| Compound | Functional | Shortest interatomic distance across the interface [Å] | Interface dipole potential step ΔV [eV] |
|---|---|---|---|
| I4/mcm CuAl2(101) on Pna21 ZnCl2(100) | r2SCAN+rVV10 | 2.29 | -0.693 |
| TiS2(0001) [P-3m1] covered by RuB2(100) [Pmmn] | r2SCAN+rVV10 | 1.97 | -0.701 |